* MoReS₈W₂ (P6̄m2, #187), -1% equibiaxial strain in (0001): GFN1-xTB (tight binding) calculated band gap 0.00 eV
* GeSi4C5 (I-4m2), on the lattice of SnSi4C5: DFT (LDA) calculated band gap 1.34 eV